Calculated properties

Within vdW-DF-cx, 1T-vanadium diselenide (P3̄m1, No. 164) (remark: in its own antiferromagnetic order) is found to have a magnetization M of 0.00 Bohr magnetons per atom.
rock-salt TmTe (Fm-3m) (4f electrons in the valence) was studied in r2SCAN (remark: in its own antiferromagnetic order), where its magnetization M equals 0.00 Bohr magnetons per atom.
inverse spinel NiFe2O4 (Imma) was studied in PBE+D3 (remark: D3 may have made this false), where its magnetization M equals 0.28 Bohr magnetons per atom. Measurements on NiFe2O4 (Fd-3m) find a saturation moment per atom of 0.317 μB.
Bi₂Fe₄O₉ (Pbam, No. 55) was studied in r2SCAN (remark: in its own antiferromagnetic order), where its magnetization M equals 0.00 Bohr magnetons per atom.
Within HSEsol, CuAl2O4 (Fd-3m) (remark: in its own antiferromagnetic order) is found to have a magnetization M of 0.00 Bohr magnetons per atom.
fcc Ca (Fm-3m) was studied in vdW-DF3-opt2, where its magnetization M equals 0.00 Bohr magnetons per atom.
Within optB86b-vdW, Fe₂MnGa (Fm3̄m, No. 225) (remark: in its own antiferromagnetic order) is found to have a magnetization M of 0.00 Bohr magnetons per atom.
europium manganite (Pnma, No. 62) was studied in LDA, where its magnetization M equals 0.72 Bohr magnetons per atom.
Within HSE06+D3, bismuth iron molybdate (C2/c, No. 15) (remark: D3 may have made this false; in its own antiferromagnetic order) is found to have a magnetization M of 0.00 Bohr magnetons per atom.
B19 TiPd (Pmma) was studied in LAK (remark: in its own antiferromagnetic order), where its magnetization M equals 0.00 Bohr magnetons per atom.
Mn₂ZnAs₂ (P3̄m1, No. 164) was studied in RPBE (remark: in its own antiferromagnetic order), where its magnetization M equals 0.00 Bohr magnetons per atom.
monazite europium phosphate was studied in r2SCAN+rVV10, where its magnetization M equals 1.00 Bohr magnetons per atom.
Within vdW-DF3-opt2, beta-Ti3Au (Pm-3n) is found to have a magnetization M of 0.00 Bohr magnetons per atom.
Within PBE0, tetragonal Mo5Si3 (I4/mcm) is found to have a magnetization M of 0.00 Bohr magnetons per atom.
FeI2 (P-3m1) was studied in PBE0 (remark: in its own antiferromagnetic order), where its magnetization M equals 0.00 Bohr magnetons per atom.
Within optB88-vdW, ytterbium phosphate (I4₁/amd, No. 141) is found to have a magnetization M of 0.17 Bohr magnetons per atom.